Computed values

Task: estimate the r2SCAN+rVV10 shifted to the HSE06 gap result for Tl3NdPm2Te6 in C2/m (remark: 4f levels left out).
Answer: calculated optical absorption onset relative to E_g 1.29 eV, photon energy at which the direct absorption coefficient reaches 10 μm⁻¹ 2.77 eV, direct-transition absorption coefficient α(589 nm) 0.090 per μm and ideal solar cell efficiency for a 0.5 μm thick absorber with direct absorption only 5.8 %

Task: estimate the r2SCAN+rVV10 shifted to the HSE06 gap result for tetragonal LiGaSnSe4 in I-4.
Answer: calculated optical absorption onset relative to E_g 0.02 eV, photon energy at which the direct absorption coefficient reaches 10 μm⁻¹ 3.06 eV, direct-transition absorption coefficient α(589 nm) 0.00 per μm and ideal solar cell efficiency for a 0.5 μm thick absorber with direct absorption only 9.6 %

Q: What does r2SCAN+U shifted to the HSE06 gap give for MnFe5(PO4)6 in P1?
A: The calculated optical absorption onset relative to E_g is 0.01 eV, the photon energy at which the direct absorption coefficient reaches 10 μm⁻¹ is 3.27 eV, the direct-transition absorption coefficient α(589 nm) is 0.00 per μm and the ideal solar cell efficiency for a 0.5 μm thick absorber with direct absorption only is 8.6 %.

Task: estimate the r2SCAN+rVV10 shifted to the HSE06 gap result for Li2Ba2CeSe5 in C2/m.
Answer: calculated optical absorption onset relative to E_g 0.35 eV, photon energy at which the direct absorption coefficient reaches 10 μm⁻¹ 2.54 eV, direct-transition absorption coefficient α(589 nm) 0.98 per μm and ideal solar cell efficiency for a 0.5 μm thick absorber with direct absorption only 17.0 %

Q: What does r2SCAN+rVV10 shifted to the HSE06 gap give for tetragonal Tl4SnTe3 in I4/mcm?
A: The calculated optical absorption onset relative to E_g is 0.48 eV, the photon energy at which the direct absorption coefficient reaches 10 μm⁻¹ is 1.00 eV, the direct-transition absorption coefficient α(589 nm) is 64 per μm and the ideal solar cell efficiency for a 0.5 μm thick absorber with direct absorption only is 1.6 %.

Task: estimate the r2SCAN shifted to the HSE06 gap result for 6H-Ba3LuRu2O9.
Answer: calculated optical absorption onset relative to E_g 0.10 eV, photon energy at which the direct absorption coefficient reaches 10 μm⁻¹ 1.86 eV, direct-transition absorption coefficient α(589 nm) 3.0 per μm and ideal solar cell efficiency for a 0.5 μm thick absorber with direct absorption only 26.8 %

Task: estimate the r2SCAN shifted to the HSE06 gap result for NaAgPdSe2 in Cmc21.
Answer: calculated optical absorption onset relative to E_g 0.88 eV, photon energy at which the direct absorption coefficient reaches 10 μm⁻¹ 1.78 eV, direct-transition absorption coefficient α(589 nm) 48 per μm and ideal solar cell efficiency for a 0.5 μm thick absorber with direct absorption only 7.4 %

Q: What does r2SCAN shifted to the HSE06 gap give for rhombohedral Sc3InS6 in R3?
A: The calculated optical absorption onset relative to E_g is 0.44 eV, the photon energy at which the direct absorption coefficient reaches 10 μm⁻¹ is 3.05 eV, the direct-transition absorption coefficient α(589 nm) is 0.00 per μm and the ideal solar cell efficiency for a 0.5 μm thick absorber with direct absorption only is 5.3 %.

Task: estimate the r2SCAN+U shifted to the HSE06 gap result for triclinic AlW3O8 in P-1.
Answer: calculated optical absorption onset relative to E_g 0.35 eV, photon energy at which the direct absorption coefficient reaches 10 μm⁻¹ 2.08 eV, direct-transition absorption coefficient α(589 nm) 11 per μm and ideal solar cell efficiency for a 0.5 μm thick absorber with direct absorption only 21.1 %

Q: What does r2SCAN+rVV10 shifted to the HSE06 gap give for tetragonal Rb2SnBr5Cl in I4mm?
A: The calculated optical absorption onset relative to E_g is 0.56 eV, the photon energy at which the direct absorption coefficient reaches 10 μm⁻¹ is 3.74 eV, the direct-transition absorption coefficient α(589 nm) is 0.00 per μm and the ideal solar cell efficiency for a 0.5 μm thick absorber with direct absorption only is 6.1 %.

Q: What does r2SCAN+rVV10 shifted to the HSE06 gap give for monoclinic MnC6N2H4Br2 in P21?
A: The calculated optical absorption onset relative to E_g is 0.04 eV, the photon energy at which the direct absorption coefficient reaches 10 μm⁻¹ is 4.48 eV, the direct-transition absorption coefficient α(589 nm) is 0.00 per μm and the ideal solar cell efficiency for a 0.5 μm thick absorber with direct absorption only is 6.9 %.

Q: What does r2SCAN shifted to the HSE06 gap give for triclinic Ag2Bi2S3Cl2 in P-1?
A: The calculated optical absorption onset relative to E_g is 0.16 eV, the photon energy at which the direct absorption coefficient reaches 10 μm⁻¹ is 3.35 eV, the direct-transition absorption coefficient α(589 nm) is 0.00 per μm and the ideal solar cell efficiency for a 0.5 μm thick absorber with direct absorption only is 7.4 %.

Task: estimate the r2SCAN shifted to the HSE06 gap result for orthorhombic RbDy2CuS4 in Cmcm (remark: 4f levels left out).
Answer: calculated optical absorption onset relative to E_g 0.58 eV, photon energy at which the direct absorption coefficient reaches 10 μm⁻¹ 3.71 eV, direct-transition absorption coefficient α(589 nm) 0.00 per μm and ideal solar cell efficiency for a 0.5 μm thick absorber with direct absorption only 9.8 %

Task: estimate the r2SCAN+U+rVV10 shifted to the HSE06 gap result for KFe2I8 in C2/m.
Answer: calculated optical absorption onset relative to E_g 0.04 eV, photon energy at which the direct absorption coefficient reaches 10 μm⁻¹ 1.63 eV and ideal solar cell efficiency for a 0.5 μm thick absorber with direct absorption only 31.1 %

Q: What does r2SCAN+rVV10 shifted to the HSE06 gap give for rhombohedral K4ZnP2 in R-3m?
A: The calculated optical absorption onset relative to E_g is 0.78 eV, the photon energy at which the direct absorption coefficient reaches 10 μm⁻¹ is 2.83 eV, the direct-transition absorption coefficient α(589 nm) is 0.22 per μm and the ideal solar cell efficiency for a 0.5 μm thick absorber with direct absorption only is 11.3 %.

Q: What does r2SCAN+U shifted to the HSE06 gap give for monoclinic MgTi11O20 in Cm?
A: The calculated optical absorption onset relative to E_g is 0.08 eV, the photon energy at which the direct absorption coefficient reaches 10 μm⁻¹ is 1.65 eV, the direct-transition absorption coefficient α(589 nm) is 17 per μm and the ideal solar cell efficiency for a 0.5 μm thick absorber with direct absorption only is 29.0 %.